Crystal & Case & Functional & Remark & Shortest nonbonded distance from adsorbate Zr to surface H [Å] & Largest change in Zr-N bond length on adsorption [Å] & Largest change in C-H bond length on adsorption [Å] \\
\hline
Zr(NMe2)4 adsorbed on GaN(0001), with NH2 on three in four of the top Ga atoms and NH3 on the rest & adsorbed as the whole molecule, 0.95 per square nanometre & r²SCAN+rVV10 & the slab has an unscreened polarization field & 3.18 & 0.034 & 0.011 \\